First-principles data

Task: estimate the B2GP-PLYP-D3(BJ)//ωB97X-D3(BJ) result for the gas-phase dissociative ionization e⁻ + RhCp(chd) → Rh(chd) + Cp⁺ + 2 e⁻ (chd: 1,3-cyclohexadiene) (remark: not checked against measurements).
Answer: thermochemical threshold energy at 0 K 13.15 eV

Q: What does CCSD(T)//ωB97X-D3(BJ) give for the capture of a free electron by vapor-phase GaF₃(C₂H₄) with dissociation to GaF₃⁻ + C₂H₄ (remark: not checked against measurements)?
A: The thermochemical threshold energy at 0 K is -1.09 eV.

Q: What does optB88-vdW//rev-vdW-DF2 give for the reaction SiH2SiH2* → 2 SiH2* on Si-terminated tetragonal MoSi2(112) (remark: the same calculation in rev-vdW-DF2 missed its lab check)?
A: The activation barrier from the adsorbed reactant is 1.06 eV.

Task: estimate the DFT-r2SCAN result for interstitial oxygen in amorphous indium gallium zinc oxide (In:Ga:Zn = 1:3:2) (Fermi energy at the conduction band edge, ½O₂ reference, site relaxing to an O–O peroxide dimer in the 0 charge state, with Ga at 1.89 Å and In at 2.13 Å on one end, Ga at 1.93 Å and In at 2.55 Å on the other) (remark: a learned potential made the glass; not checked against measurements, and a related check on crystals missed; one site in one model).
Answer: formation energy (charge 0) 0.92 eV and formation energy (charge -2) -1.21 eV

Q: What does TASK on r²SCAN+rVV10 geometries give for (0001)-oriented wurtzite AlN between short-circuited titanium-terminated TiN(111) electrodes (sharp-interface monodomain model, 8 cation planes, TiN (NaCl prototype, Fm-3m) strained to the film's in-plane cell) (remark: the same calculation in r2SCAN+rVV10 missed its lab check; sensitive to spin; includes any change in the interface's bonding)?
A: The change in the electron barrier on polarization switching (pointing away from the electrode minus toward it) is -0.53 eV.

Q: What does RPBE on rescaled PBEsol geometries give for the (3 3 -1) surface of RuAl (Pm-3m) (unreconstructed, vicinal to (110), second lowest-energy edge termination in PBEsol at midway chemical potentials, whose least coordinated atom is Ru with 7 neighbours, with 0.5 fewer Al atoms per period than the crystal and its terraces would have) (remark: not checked against measurements)?
A: The surface energy (chemical potentials midway between the pure elements' limits) is 2.6 J/m2.

Q: What does DFT-PBEsol give for Au (fcc) sigma-7 (321)[-111] symmetric tilt grain boundary with Pb solute (areal solute density 1/0.95 nm⁻²) (remark: only its sign in r2SCAN was checked against measurements)?
A: The Rice-Wang change in the work of separation per solute atom (negative if embrittling) (solute left where the cleavage finds it) is -0.63 eV.

Task: estimate the r²SCAN+rVV10 result for brookite TiO2 with 6 Hf for Ti in 8 formula units (one quasi-random cell, stress-free, space group Pc) (remark: not checked against measurements; the brookite cell's phonons weren't tested).
Answer: shortest lattice constant 5.410 Å, middle lattice constant 5.660 Å, longest lattice constant 9.681 Å, volume per formula unit 37.05 Å³ and largest displacement from an ideal site 0.13 Å

Q: What does ωB97M-V/SMD//B3LYP-D4 give for the aqueous SiH₂(SiH₃)-SiH₃ + H2O reaction assisted by NH₃ (Si–Si cleavage in a cluster model of silicon) (3 additional explicit water molecules, 1 M etchant, associative mechanism) (remark: this method missed its lab check; the change with temperature is unreliable)?
A: The Gibbs energy barrier at 80 °C (largest rise from the reactants or any minimum reached first) is 95.1 kJ/mol and the log10 of the Eyring rate per bond in s⁻¹ (80 °C, 1 mol/L of etchant) is -1.2.

Q: What does harmonic transition-state theory on r²SCAN+rVV10//rev-vdW-DF2 give for the reaction SiCl2* → SiCl* + Cl* on W(110) (remark: the same calculation in rev-vdW-DF2 missed its lab check on barriers; further bonds break past the saddle)?
A: The log10 of the forward rate constant in s⁻¹ (200 °C) is 12.1, the log10 of the forward rate constant in s⁻¹ (300 °C) is 12.2, the log10 of the forward rate constant in s⁻¹ (400 °C) is 12.3, the log10 of the backward rate constant in s⁻¹ (300 °C, per site at unit coverages) is -0.8 and the log10 of the reaction probability per collision from the gas (300 °C) is 0.0.

Task: estimate the r²SCAN+rVV10 result for the reaction Ru(chd)(CO)3 → Ru(chd)(CO)2* + CO* (Ru(chd)(CO)3 = tricarbonyl(1,3-cyclohexadiene)ruthenium) at a full inhibitor layer of (dimethylamino)trimethylsilane (bound by SiMe3(NMe2) → SiC5H14N* + ½ H2; 1.9 per nm²), less one molecule per cell, on bare (0001) face of ruthenium (1.57 nm² periodic slab model) (remark: not checked against measurements; the inhibitors move aside, over an unknown barrier).
Answer: transition-state energy (relative to the separated reactants) -3.94 eV, activation barrier (from the adsorbed state) 0.08 eV, shift of the transition-state energy by the inhibitor (inhibited less uninhibited surface, each at its best site) 0.12 eV and reaction energy (from the separated reactants to the adsorbed products) -4.56 eV

Q: What does DD-PBE0 give for diffusion of the As interstitial or interstitialcy along the Σ5 (001) twist grain boundary in diamond-cubic Si (charge 0) (remark: not checked against measurements)?
A: The migration barrier (along [310]) is 1.91 eV, the migration barrier (along [-130]) is 1.95 eV, the migration barrier in the easiest direction minus the bulk's is 1.70 eV and the migration barrier in the easiest direction minus the bulk's, plus the segregation energy is -0.26 eV.

Q: What does r²SCAN on r²SCAN+rVV10 geometries give for reacted SiH2Cl2 (split into ClH2Si (on Co and Si) and Cl (on Co and Si)) on clean Si-Co-Si trilayer-terminated CoSi₂(111) (adsorbate coverage of 0.91 per nm²) (remark: other products may be lower)?
A: The work function with the adsorbate is 5.08 eV.

Task: estimate the ωB97M-V//PBE0-D3(BJ) result for the gas-phase reaction BH2(OMe) → BH3 + HCHO (remark: not checked against measurements).
Answer: reaction enthalpy at 298 K 241.4 kJ/mol, Gibbs energy of reaction at 298 K and 1 bar 200 kJ/mol, Gibbs energy of reaction at 500 K and 1 bar 171 kJ/mol and Gibbs energy of reaction at 700 K and 1 bar 143 kJ/mol

Q: What does HSE06 on r²SCAN geometries give for an O atom (bonded to 1 In and 3 Zn at 1.92 to 2.14 Å) in amorphous mixed oxide of indium, gallium and zinc in the atomic proportions 3:1:1 (quenched, defect-free, sample ID 1) (remark: such values missed their lab check; a learned potential made the glass)?
A: The quadrupole coupling C_Q of ¹⁷O is 0.97 MHz.

Task: estimate the DFT-PBEsol result for In on Ga's site in β-Ga2O3 (C2/m) (octahedral Ga site, neutral).
Answer: on-site force constant of In (softest direction) 14.4 eV/Å², on-site force constant of In (intermediate direction) 20.9 eV/Å² and on-site force constant of In (stiffest direction) 23.7 eV/Å²

Q: What does DFT-r2SCAN give for Ge migration by the vacancy mechanism in Ti2N (P42/mnm) (on Ti's site, paired with a vacancy of Ti) (remark: this method missed its lab check)?
A: The activation energy of diffusion at a fixed vacancy concentration is 1.42 eV.

Q: What does HSE06 on r²SCAN+rVV10 geometries give for polar orthorhombic (Pca21) ZrO2 with Ca on 3.12% of the cation sites and compensating vacancies on 1.56% of the O sites ((111) film at -2% biaxial strain, one quasi-random Zr31CaO63 cell, lowest unconstrained path found for polarization reversal in 32 formula units)?
A: The calculated band gap (at the transition state) is 5.3 eV.

Task: estimate the r²SCAN+rVV10 on rev-vdW-DF2 geometries result for an ordered monolayer of the carboxylic acid C7HF5O2 (R-COOH → RCOO* + ½ H2, R = pentafluorophenyl) on Cu(111) (clean surface) (coverage 2.6 molecules nm⁻², 1 per surface cell) (remark: not checked against measurements).
Answer: reaction energy per molecule (from the uncoated surface and the gas, negative if favourable) -1.12 eV and work function of the uncoated surface 4.97 eV

Task: estimate the r²SCAN ΔSCF result for a niobium-for-silicon substitution (Nb_Si) in 4H-silicon carbide (4H polytype, charge +1, on the Si site with 4 C at 1.88 to 1.89 Å, atom: C with 3 Si at 1.88 to 1.89 Å and 1 Nb at 2.02 Å, 2.0 Å from the defect) (remark: such values missed their lab check).
Answer: core-level C 1s binding-energy shift (relative to the same site in the perfect crystal) 0.27 eV, core-level C 1s binding-energy shift (relative to the mean over C's sites in the perfect crystal) 0.25 eV, initial-state part of the C 1s shift (relative to the same site in the perfect crystal) 0.50 eV and final-state (screening) part of the C 1s shift (relative to the same site in the perfect crystal) -0.23 eV

Q: What does DFT-HSE06 give for a potassium-for-gallium substitution (K_Ga) in wurtzite gallium nitride (lowest-energy configuration for each charge state) (remark: the spin is unsure; not checked against measurements)?
A: The relaxation volume (charge 0) is 15.3 Å³, the slope of the formation energy with tensile biaxial strain in the (001) plane (charge 0) is -302 meV/%, the slope of the formation energy with tensile strain under uniaxial stress along [100] (charge 0, minimum over orientations) is -108 meV/% and the slope of the formation energy with tensile strain under uniaxial stress along [100] (charge 0, maximum over orientations) is -100 meV/%.

Task: estimate the r²SCAN ΔSCF on r²SCAN+rVV10 geometries result for a Zn atom (in C2H5Zn; bonded to C, and to 2 O of the surface) of the adsorbed product of the step O-H* + ZnEt2 → O-ZnEt* + C2H6 on hydroxylated monoclinic HfO₂ (-111) facet with 2.3 terminal OH and 2.3 μ-OH groups per nm² (adsorbate coverage of 0.76 per nm²) (remark: not checked against measurements; the product may have lower forms).
Answer: core-level Zn 2p3/2 binding-energy shift (relative to Zn bonded to 2 C in gaseous ZnEt2) -1.58 eV, initial-state part of the Zn 2p3/2 shift (relative to Zn bonded to 2 C in gaseous ZnEt2) -0.58 eV and final-state (screening) part of the Zn 2p3/2 shift (relative to Zn bonded to 2 C in gaseous ZnEt2) -1.00 eV

Q: What does DFT-HSE06 give for V_O–N complex near the a-SiO₂/a-InGaZnO₄ interface, model 2 (d_int = 1.8 Å (in a-SiO₂, from interface #2)) (remark: one site in one model; not checked against measurements)?
A: The passivation reaction energy (negative if exothermic) exchanging atoms with N2 molecules (Fermi level at mid-gap of amorphous InGaZnO4) is 3.36 eV and the passivation reaction energy (negative if exothermic) from NH3, releasing 3/2 H2 (Fermi level at mid-gap of amorphous InGaZnO4) is 4.47 eV.

Q: What does r²SCAN+rVV10 give for the band of the symmetric C-H stretch of CH3 bonded to Al and Si (one mode per cell) at the reacting site after the step SiMe3(NMe2) → SiMe3* + NMe2* on bare AlN(10-10) (slab model with a cell area of 0.9 nm²) (remark: the product may have lower forms)?
A: The mean length of the stretching bonds is 1.104 Å and the Cartesian force constant between the bond's two atoms (along the bond) is 27.8 eV/Å².

Task: estimate the LAK + Boltzmann transport with a constant mean free path result for La3Pd4Si4 (Immm) (r2SCAN structure, axes a < b < c) (remark: the same calculation in r2SCAN missed its lab check; so anisotropic that a polycrystal's value can lie far from the mean).
Answer: apparent carrier density from the size of the mean Hall coefficient at 295 K 3.31 ×10²² cm⁻³ and Hall mobility at 295 K per nm of mean free path 1.05 cm²/(V s)

Task: estimate the HSE06 on r²SCAN geometries result for an O atom (bonded to 2 Ga and 1 Zn at 1.82 to 1.94 Å) in amorphous In-Ga-Zn oxide (In:Ga:Zn = 2:2:1) (defect-free, quenched sample 7) (remark: such values missed their lab check; a learned potential made the glass; the sign means little, as η is near 1).
Answer: quadrupole coupling C_Q of ¹⁷O 4.00 MHz

Q: What does r²SCAN+rVV10 give for a ferroelectric Pca2_1 Hf₀.₅Zr₀.₅O₂(001) film sandwiched between Cu(110) electrodes under short-circuit conditions (8 cation planes thick, ordered alloy, fcc Cu strained to fit the film, abrupt single-domain model, polarization counted from cubic fluorite, at the interface that the polarization points toward) (remark: not checked against measurements; the film reconstructed here)?
A: The distance from the film's outermost cations to the electrode's first plane is 2.36 Å, the buckling of the electrode's first plane is 0.10 Å, the Bader charge of the nearer half of the electrode is -1.47 e/nm², the mean Bader charge of the film's outermost O is -1.27 e and the greatest height of the film's O beyond its outermost cations is 0.43 Å.

Task: estimate the r²SCAN-D4//PBE0-D3(BJ) result for the gas-phase reaction IrCl(PF3)2 → IrCl(PF3) + PF3 (remark: not checked against measurements; spin-orbit coupling is treated only roughly).
Answer: bond dissociation enthalpy at 298 K 284.9 kJ/mol

Task: estimate the optB88-vdW//rev-vdW-DF2 result for the elementary step Al(C₂H₅)₃* + IrF₆* → Al(C₂H₅)₃F* + IrF₅* on Al/Ir-terminated IrAl(110) (remark: this method puts whole depositions too far uphill; a bond is so stretched that an adsorbate may be little more than its pieces; the surface itself rearranges).
Answer: reaction energy (each species adsorbed separately) -2.55 eV

Task: estimate the rev-vdW-DF2 result for the reaction AlH2F* → AlHF* + H* on Rh(111) (remark: this method puts whole depositions too far uphill; a bond is so stretched that an adsorbate may be little more than its pieces).
Answer: reaction energy (each species adsorbed separately) -0.07 eV

Task: estimate the PW6B95-D3(BJ)//ωB97X-D3(BJ) result for the gas-phase proton-transfer reaction Al(CH₃)₃ + H₂O₂ → Al(CH₃)₂(OOH) + CH₄.
Answer: reaction enthalpy at 298 K -160.9 kJ/mol

Task: estimate the DFT-r2SCAN result for interfacial Ta at coincident Ru(0001)/TiN(001) (most compressed Ru site, solute density 1/1.01 nm⁻², coincidence cell 16:11, twist 4.3°, ε(TiN) = 3.1%, -0.2%) (remark: not checked against measurements; an idealized interface, with no sites tried inside the TiN).
Answer: segregation energy from a substitutional site in bulk Ru (negative if bound) -0.09 eV